According to DFT-r2SCAN, Sc₂AsTe (space group P6₃/mmc, #194) has a ⟨V_Bader⟩(Sc) of 11.7 Å3, a ⟨V_Bader⟩(As) of 31.3 Å3 and a ⟨V_Bader⟩(Te) of 36.7 Å3.
At the DFT-r2SCAN level, barium zinc gallium fluoride (BaZnGaF₇) (space group P2₁/c, #14) shows a ⟨V_Bader⟩(Ba) of 23.2 Å3, a ⟨V_Bader⟩(Zn) of 8.6 Å3, a ⟨V_Bader⟩(Ga) of 6.5 Å3 and a ⟨V_Bader⟩(F) of 13.2 Å3.